Calculated properties

gaseous Rh(OH)3, name: trihydroxorhodium by binary-encounter-Bethe (BEB) theory on Hartree-Fock orbitals with an ωB97M-V threshold (remark: not checked against measurements; Hartree-Fock's electronic state may differ from DFT's) -> total electron-impact ionization cross section at 10 eV 0.0509 Å², total electron-impact ionization cross section at 12 eV 0.243 Å², total electron-impact ionization cross section at 15 eV 0.804 Å², total electron-impact ionization cross section at 20 eV 2.56 Å², total electron-impact ionization cross section at 30 eV 5.61 Å², total electron-impact ionization cross section at 50 eV 8.53 Å²
gaseous GeH2, name: germylene by binary-encounter-Bethe (BEB) theory on Hartree-Fock orbitals with an ωB97M-V threshold (remark: not checked against measurements) -> total electron-impact ionization cross section at 10 eV 0.135 Å², total electron-impact ionization cross section at 12 eV 0.655 Å², total electron-impact ionization cross section at 15 eV 1.68 Å², total electron-impact ionization cross section at 20 eV 2.93 Å², total electron-impact ionization cross section at 30 eV 4.39 Å², total electron-impact ionization cross section at 50 eV 5.03 Å²